DFT results

With DD-PBE0 on HSE06 geometries, we obtain for Ti on Hf's site next to interstitial N in monoclinic HfO2 in P21/c (charge 0, spin 1/2, about C1 symmetry, nucleus: Ti with 7 O at 1.94 to 2.54 Å and 1 N at 2.04 Å, part of the defect, 2.04 Å from the atom with the most spin) (remark: this charge is never the stable one) a spin-up minus spin-down electron count in the atom's Voronoi cell of -0.042 electrons.